DFT results

clean amorphous InGaZnO4 surface, C atom (bonded to 3 H and N; one of 2 alike) of intact adsorbed HNMe2, coverage 0.86 per nm² by HSE06 ΔSCF on r2SCAN+rVV10 geometries (remark: not checked against measurements; one small patch, and a learned potential made the glass) => core-level C 1s binding-energy shift (relative to C bonded to 3 H and N in gaseous HNMe2) 0.68 eV
bare Mo(110), C atom (bonded to H and 2 C, and to Mo of the surface; C-C 1.44 to 1.47 Å, C-surface Mo 2.46 Å) of intact adsorbed thiophene, coverage 0.89 per nm² by PBEsol ΔSCF on r2SCAN+rVV10 geometries (remark: not checked against measurements; at best metastable, as a reacted form is lower) => core-level C 1s binding-energy shift (relative to C bonded to H and 2 C in gaseous thiophene, after adding the adsorbate-free surface's work function) -1.06 eV
TMS-functionalized α-cristobalite SiO2(101) with 2.4 O-TMS and 2.4 OH per nm², C atom (bonded to 3 H and Al; one of 2 alike) of intact adsorbed AlMe2Cl, coverage 0.61 per nm² by PBEsol ΔSCF on r2SCAN+rVV10 geometries (remark: not checked against measurements; one of several forms of this termination) => C 1s XPS chemical shift vs. gas-phase Al(CH3)2Cl (its C bonded to 3 H and Al) -1.90 eV
SiO2 on the polar faces of 4H-SiC (model 4), C atom (bonded to 4 Si at 1.87 to 1.92 Å; 0.7 Å into the 4H-SiC from the interface at the C face (000-1) of 4H-SiC) in a stack by HSE06 ΔSCF (remark: atoms' shifts narrowly missed their lab check; one small model of the interface) => ΔEB(C 1s) referenced to the average line position inside the 4H-SiC layer 0.41 eV
Ru(0001) surface with a monolayer of hydrogen adsorbed at fcc hollow sites, C atom (in C7H20NSi, which has no bond to the surface; bonded to 3 H and C; one of 2 alike) of reacted SiMe3(NEt2) (turned into C7H20NSi (with H from the slab, with no bond to the surface)), coverage 0.99 per nm² by r2SCAN ΔSCF on r2SCAN+rVV10 geometries (remark: not checked against measurements; other products may be lower; the hole is probably overscreened in this small cell; a charge-transfer final state, so the main line may lie higher) => core-level C 1s binding-energy shift (relative to C bonded to 3 H and C in gaseous SiMe3(NEt2), after adding the adsorbate-free surface's work function) 1.10 eV, final-state (screening) part of the C 1s shift (relative to C bonded to 3 H and C in gaseous SiMe3(NEt2), after adding the adsorbate-free surface's work function) -1.40 eV
bare α-Al2O3(0001), C atom (bonded to H and 2 C; one of 3 alike) of intact adsorbed pyridine, coverage 0.73 per nm² by PBEsol ΔSCF on r2SCAN+rVV10 geometries (remark: not checked against measurements; less sure, as electrons probably drifted into a level that the hole pulls down) => core-level C 1s binding-energy shift (relative to C bonded to H and 2 C in gaseous pyridine, 1.39 and 1.39 Å from its heavy neighbours) 0.55 eV
bare Co(0001) surface, C atom (in C10H8Co; bonded to 2 C and Co, and to 2 Co of the surface; one of 2 alike) of reacted CoCp2 (split into C10H8Co (on Co) and 2 × H (on Co)), coverage 1.19 per nm² by r2SCAN ΔSCF on r2SCAN+rVV10 geometries (remark: not checked against measurements; other products may be lower) => C 1s CLS relative to C coordinated to 4 H in an isolated CH4 molecule, with the pre-adsorption surface work function added -1.70 eV, initial-state contribution to ΔCEBE(C 1s) w.r.t. C bonded to 4 H in an isolated CH4 molecule, with the work function φ of the adsorbate-free slab added 2.77 eV, screening contribution to the C 1s binding energy shift with respect to C bound to 4 H in gaseous CH4, with the work function of the adsorbate-free surface added -4.47 eV
TiN(111), with a full layer of O in the places of the next N, and H on one O in three, C atom (bonded to 3 H and In; one of 3 alike) of intact adsorbed InMe3, coverage 1.08 per nm² by r2SCAN ΔSCF on r2SCAN+rVV10 geometries (remark: not checked against measurements; an idealized termination; the hole is probably overscreened in this small cell) => C 1s CLS (ref.: C bonded to 3 H and In in InMe3 gas, WF of adsorbate-free surface added) -1.81 eV, final-state (screening) part of the C 1s shift (relative to C bonded to 3 H and In in gaseous InMe3, after adding the adsorbate-free surface's work function) -1.30 eV
bare RuAl(110), C atom (in CH3; bonded to 3 H, and to 2 Ru of the surface) of reacted SiMe3Cl (split into C2H6Si (on Ru), CH3 (on Ru) and Cl (on Al and Ru)), coverage 1.00 per nm² by RPBE ΔSCF on r2SCAN+rVV10 geometries (remark: not checked against measurements; other products may be lower) => C 1s core-electron binding energy shift (ΔCEBE) from C attached to 3 H and one Si in an isolated Si(CH3)3Cl molecule after adding the work function of the surface without adsorbate -1.63 eV
pristine monoclinic ZrO2(-111), C atom (in C4F4; bonded to F and C, and to O of the surface) of reacted hexafluorobutadiene (split into C4F4 (on O and Zr) and 2 × F (on Zr)), coverage 0.75 per nm² by HSE06 ΔSCF on r2SCAN+rVV10 geometries (remark: not checked against measurements; other products may be lower; less sure, as electrons probably drifted into a level that the hole pulls down) => chemical shift ΔEb of the carbon 1s binding energy relative to carbon bonded to 2 fluorine atoms and to carbon in C4F6 vapour -0.77 eV
cubic carbon (space group Fd-3m), Sb substitutional, charge +1, atom: C with 4 C at 1.51 to 1.57 Å, 2.6 Å from the defect by HSE06 ΔSCF on r2SCAN geometries (remark: such values missed their lab check) => EB(C 1s) − EB(C 1s, perfect crystal) 1.04 eV
Si(100)-(2×1), with one NH2 and one H on each dimer, and every NH2 on the same side of the row, C atom (in C5H8O2; bonded to 3 H and C; one of 2 alike) of reacted acetylacetone (enol) (inserted into a surface Si-Si bond), coverage 0.85 per nm² by HSE06 ΔSCF on r2SCAN+rVV10 geometries (remark: not checked against measurements; other products may be lower) => C 1s CLS (zero at C attached to 3 H and C in gas-phase acacH, with a heavy-atom bond length of 1.49 Å) -1.81 eV
(-111)-oriented monoclinic HfO2 after surface hydroxylation (2.3 × 10¹⁴ terminal and 2.3 × 10¹⁴ bridging OH groups/cm²), C atom (bonded to 3 H and Al) of intact adsorbed AlMe2(OiPr), coverage 0.76 per nm² by r2SCAN ΔSCF on r2SCAN+rVV10 geometries (remark: not checked against measurements) => chemical shift of the carbon 1s binding energy relative to carbon bound to 3 H and Al in dimethylaluminium isopropoxide vapour -1.70 eV, initial-state part of the C 1s shift (relative to C bonded to 3 H and Al in gaseous AlMe2(OiPr)) -0.67 eV, final-state (screening) part of the C 1s shift (relative to C bonded to 3 H and Al in gaseous AlMe2(OiPr)) -1.03 eV
bare TiSi2 (001) substrate (C54 phase), C atom (in C2H6AlCl; bonded to 3 H and Al, and to Ti of the surface; one of 2 alike) of reacted AlMe2Cl (inserted into a surface bond), coverage 0.64 per nm² by PBEsol ΔSCF on r2SCAN+rVV10 geometries (remark: not checked against measurements; the thin slab distorts; the surface is metastable, as it has a lower form; other products may be lower) => shift in C 1s binding energy from that of C bonded to 3 H and Al in gas-phase dimethylaluminum chloride (DMAC), after adding the surface's pre-adsorption work function -2.08 eV
bare Rh(111) surface, C atom (in C5H5; bonded to H and 2 C, and to Rh of the surface; one of 5 alike) of the adsorbed product of the step RuCp2 → Ru(C5H5)* + C5H5*, coverage 1.01 per nm² by r2SCAN ΔSCF on r2SCAN+rVV10 geometries (remark: not checked against measurements; the product may have lower forms) => binding-energy shift ΔEB of the C 1s level from that of C bound to H, 2 C and Ru in gaseous Cp2Ru after addition of the adsorbate-free surface's work function φ -0.74 eV, initial-state part of the C 1s shift (relative to C bonded to H, 2 C and Ru in gaseous RuCp2, after adding the adsorbate-free surface's work function) 1.75 eV, final-state (screening) part of the C 1s shift (relative to C bonded to H, 2 C and Ru in gaseous RuCp2, after adding the adsorbate-free surface's work function) -2.49 eV
bare AlN(10-10), C atom (bonded to 3 H and C; one of 2 alike) of intact adsorbed acetylacetone (enol), coverage 1.08 per nm² by HSE06 ΔSCF on r2SCAN+rVV10 geometries (remark: not checked against measurements; at best metastable, as a reacted form is lower) => C 1s CLS (zero at C attached to 3 H and C in gas-phase acacH, with a heavy-atom bond length of 1.50 Å) -0.85 eV
bare Ir(111) surface, C atom (in C14H17Ru; bonded to 2 H and C, and to Ir of the surface) of the adsorbed product of the step Ru(EtCp)2 → C14H17Ru* + H* (Ru(EtCp)2 dissociates at a C-H bond of an ethyl's CH3), coverage 0.98 per nm² by PBEsol ΔSCF on r2SCAN+rVV10 geometries (remark: not checked against measurements; the product may have lower forms) => core-level C 1s binding-energy shift (relative to C bonded to 2 H and 2 C in gaseous Ru(EtCp)2, after adding the adsorbate-free surface's work function) -1.57 eV